Computed values

r2SCAN gives the Mg3N2 (10-11) surface (space group R-3c) (top layer Mg, then N, Mg and N, from the bulk band edges) an E_vac − E_VBM of 4.07 eV.
HSE06 gives the AlGa3O6 (0001) surface (space group R-3) (top layer Ga, then 3 O and Al, from the bulk band edges) an E_vac − E_VBM of 7.59 eV.
Experimentally, TiPbO3 (P4mm) has an ionisation energy of 6.9 eV (valence band maximum relative to vacuum). HSE06 predicts that the PX-phase TiPbO3 (110) surface (top layer Pb, then O, from the bulk band edges) has an E_vac − E_VBM of 5.57 eV.
HSE06 predicts that the Ti2CsCl7 (10-1) surface (space group P2_1/m) (top layer Cl, then 2 Cl, from the bulk band edges) has an E_vac − E_VBM of 6.71 eV.
HSE06 gives the C2H4LiO5P (010) surface (space group P2_1/c) (top layer H, then Li, from the bulk band edges) an E_vac − E_VBM of 8.03 eV.
r2SCAN+U predicts that the Co4Sr3BaO12 (011) surface (space group P1) (top layer BaSr, then 2 O, from the bulk band edges) has an E_vac − E_VBM of 4.33 eV.
r2SCAN gives the (11-20) surface of Mg2ScTaO6 (space group R3) (ending in O over 2 O, from the bulk band edges) an E_vac − E_VBM of 7.32 eV.
r2SCAN predicts that the Zn2Si2SbAs3 (11-1) surface (space group C2) (top layer ZnSiSbAs, then SiAs, from the bulk band edges) has an E_vac − E_VBM of 5.08 eV.
HSE06 gives the La3SbO3 (100) surface (space group C2/m) (top layer O, then La2Sb, from the bulk band edges) an E_vac − E_VBM of 2.75 eV.
HSE06 gives the VSrF6 (1-10) surface (space group P-1) (top layer F, then F and F, from the bulk band edges) an E_vac − E_VBM of 8.92 eV.
HSE06 predicts that the C4H6Mn2O6 (010) surface (space group P2_1/c) (top layer H2O, then O, from the bulk band edges) has an E_vac − E_VBM of 5.55 eV.
r2SCAN+rVV10 gives the (100) surface of Ba3GeO (space group Pnma) (ending in 2 Ba over Ge, from the bulk band edges) an E_vac − E_VBM of 1.80 eV.
r2SCAN gives the K2SrCuN6O12 (100) surface (space group Fmmm) (top layer 2 O, then SrCuN4O4, from the bulk band edges) an E_vac − E_VBM of 5.39 eV.
HSE06 predicts that the (01-18) surface of Rb2SrCr2O8 (space group R-3m) (ending in 2 O over RbO, from the bulk band edges) has an E_vac − E_VBM of 7.30 eV.
r2SCAN+U predicts that the monazite CrLaO4 (011) surface (top layer O, then O and LaCr, from the bulk band edges) has an E_vac − E_VBM of 5.39 eV.
HSE06 gives the (101) surface of MgCd2Te3 (space group Cc) (ending in MgCd2Te3 over MgCd2Te3, from the bulk band edges) an E_vac − E_VBM of 5.99 eV.
HSE06 predicts that the (10-14) surface of rhombohedral FeF3 (space group R-3c) (ending in F over FeF, from the bulk band edges) has an E_vac − E_VBM of 12.27 eV.
HSE06 gives the (100) surface of Rb2KBiF6 (space group Fm-3m) (ending in half a plane of Rb over F, from the bulk band edges) an E_vac − E_VBM of 5.88 eV.
In experiments on AlN (P63mc), the ionisation energy is 9.5 eV (air-exposed epitaxial film, unchanged after sputter and anneal, synchrotron ARUPS). r2SCAN gives the (210) surface of AlN (space group Fm-3m) (ending in AlN over AlN, from the bulk band edges) an E_vac − E_VBM of 5.21 eV.
HSE06 gives the (0001) surface of BaCu2SnS4 (space group P3121) (ending in half a plane of Ba over S, from the bulk band edges) an E_vac − E_VBM of 4.02 eV.
r2SCAN gives the (110) surface of Cu2CdSiTeSe3 (space group Cm) (ending in half a plane of Te over Cu, from the bulk band edges) an E_vac − E_VBM of 5.40 eV.
r2SCAN predicts that the NaS2 (110) surface (space group I-42d) (top layer S, then 2 S, from the bulk band edges) has an E_vac − E_VBM of 6.02 eV.
r2SCAN gives the (101) surface of GeSi3 (space group P-4m2) (ending in 2 Si over GeSi, from the bulk band edges) an E_vac − E_VBM of 4.87 eV.
r2SCAN gives the BeZn3Se4 (001) surface (space group I-42m) (top layer half a plane of Zn, then 2 Se, from the bulk band edges) an E_vac − E_VBM of 5.60 eV.
r2SCAN gives the orthorhombic Ba2SiO4 (101) surface (top layer 2 O, then Ba, from the bulk band edges) an E_vac − E_VBM of 5.12 eV.
r2SCAN gives the CoNa6S4 (10-10) surface (space group P6_3mc) (top layer Na, then 2 Na, from the bulk band edges) an E_vac − E_VBM of 3.09 eV.
HSE06 gives the (112) surface of SrBiS2F (space group P4/nmm) (ending in SrS over Bi, from the bulk band edges) an E_vac − E_VBM of 4.94 eV.
HSE06 predicts that the (10-1) surface of Sr2Cu2ZrSe5 (space group C2/m) (ending in Cu over Se, from the bulk band edges) has an E_vac − E_VBM of 5.24 eV.
HSE06 predicts that the SnCrO4 (11-1) surface (space group P2_1/c) (top layer O, then O and Cr2Sn2O4, from the bulk band edges) has an E_vac − E_VBM of 7.08 eV.
r2SCAN predicts that the (001) surface of Ag3MgF6 (space group P21/c) (ending in 2 F over AgMg, from the bulk band edges) has an E_vac − E_VBM of 6.43 eV.
r2SCAN predicts that the ZnMgS2 (100) surface (space group P-4m2) (top layer ZnS, then MgS, from the bulk band edges) has an E_vac − E_VBM of 6.88 eV.
r2SCAN gives the (001) surface of Ca2MgAl2Si3O12 (space group P-1) (ending in O over O and O, from the bulk band edges) an E_vac − E_VBM of 6.85 eV.